DFT results

DD-RSH-CAM gives interstitial H in monoclinic As2Se3 [P21/c] a distance from the H atom to its nearest neighbour, Se (charge +1) of 1.50 Å and a distance from the H atom to its nearest neighbour, As (charge -1) of 1.55 Å.